At the PBEsol on rescaled r2SCAN geometries level, the point defect Sᵢ in NiAl in No. 221 (H₂S/H₂ atmosphere at 1 bar per gas, in the absence of compound formation) (remark: not checked against measurements) shows a log10 of the sulfur solubility (atoms per host atom) at 100 °C of -54.5, a log10 of the sulfur solubility (atoms per host atom) at 400 °C of -31.0 and a log10 of the sulfur solubility (atoms per host atom) at 800 °C of -20.0.

According to rev-vdW-DF2//r2SCAN+rVV10, the reaction [C5H7O2]* + Mo(C6H6)2 → [C5H7O2]Mo(C6H6)* + C6H6 at a full inhibitor layer of acetylacetone (enol) (bound by Hacac + NH2* → C5H7O2* + NH3; 3.4 per nm²), less one molecule per cell, on amorphous Si₃N₄, surface groups: 4.3 NH₂/nm² + 4.3 NH/nm² (simulation cell cross-section 1.16 nm²) (remark: not checked against measurements; a structure isn't fully relaxed; its edge-sharing tetrahedra may be unusually reactive; one patch of a glass that a learned potential made; the slab has a lower form) has an overall reaction energy, separated reactants to separated products of 0.35 eV.